With hybrid DFT (HSE06), we obtain for HgAg2GeTeS3 in Cm, monoclinic a volume of 25.3 Å3/atom.

Calculations on strontium disilicide in P6/mmm, hexagonal with r2SCAN, with independent particles yield a thin-film extinction coefficient (k) at λ = 365 nm of 1.93 and a Re(ñ) of the film at 365 nm of 2.49.

With B3LYP, we obtain for Cu2CdGeTe2S2 in C2 a calculated min. direct gap of 1.17 eV, a calculated band gap with SOC of 1.07 eV, a mass density of 5.13 g/cm^3 and a decomposition energy (negative if stable) of 32 meV per atom.

Calculations on cubic magnesium dioxide with HSE06 with spin-orbit coupling yield a HSE06+SOC band gap of 6.33 eV and a topologically nontrivial band gap calculated with HSE06 of 0.00 eV.